PbSi3 in R3m, same cell size and shape as SnSi3 by DFT-LDA -> lowest optical phonon at the zone centre (negative if imaginary) 64.51 cm⁻¹
ordered Hg0.5Zn0.5S in P3m1 by DFT-LDA -> lowest optical phonon at the zone centre (negative if imaginary) 38.12 cm⁻¹
Ge3C5 in P-43m by SevenNet-0 (machine-learned potential) -> lowest optical phonon at the zone centre (negative if imaginary) 203.1 cm⁻¹
Sr2TiIrO6 in P4/mmm by MACE-MPA-0 (machine-learned potential) -> lowest optical phonon at the zone centre (negative if imaginary) -81.95 cm⁻¹
alpha-GeTe in R3m, +3% biaxial strain in the (0001) plane by MACE-MPA-0 (machine-learned potential) -> lowest optical phonon at the zone centre (negative if imaginary) 84.55 cm⁻¹
L11 NiCu, at 4.5 GPa by MACE-MPA-0 (machine-learned potential) -> lowest optical phonon at the zone centre (negative if imaginary) 125.4 cm⁻¹
CaH2O2, 2D form by GGA-PBE -> lowest optical phonon at the zone centre (negative if imaginary) 233.4 cm⁻¹
BAs in P63/mmc, -1.5% biaxial strain parallel to (0001) by DFT-LDA -> lowest optical phonon at the zone centre (negative if imaginary) 22.64 cm⁻¹
zinc-blende SiGe in F-43m, -0.75% biaxial strain in the (001) plane by GGA-PBEsol -> lowest optical phonon at the zone centre (negative if imaginary) 410.6 cm⁻¹
GeSi3C3Sn in P3m1 by MACE-MPA-0 (machine-learned potential) (remark: doubtful: it relaxed to a cell whose proportions differ from the given one's by over 8%) -> lowest optical phonon at the zone centre (negative if imaginary) 62.06 cm⁻¹
2H-MoTe2 in P63/mmc, -1% biaxial strain in the (0001) plane by rev-vdW-DF2 -> lowest optical phonon at the zone centre (negative if imaginary) 24.68 cm⁻¹
macedonite (PbTiO3) by GGA-PBEsol -> lowest optical phonon at the zone centre (negative if imaginary) 87.06 cm⁻¹
LaYS3 in P3m1, +3.6% strain along the [0001] axis, no transverse cell relaxation by GGA-PBE -> lowest optical phonon at the zone centre (negative if imaginary) 71.95 cm⁻¹, mean electronic relative permittivity 6.750
In2GaAlSb4 in P3m1, -2.4% biaxial strain in the (0001) plane by GGA-PBEsol -> lowest optical phonon at the zone centre (negative if imaginary) 24.50 cm⁻¹
TiTaSiGe in Pmmm by PET-OMAD-S (machine-learned potential) -> lowest optical phonon at the zone centre (negative if imaginary) -54.02 cm⁻¹
Ta2NbPO10 in Amm2 by PET-MAD-S 1.6 (machine-learned potential) -> lowest optical phonon at the zone centre (negative if imaginary) -360.1 cm⁻¹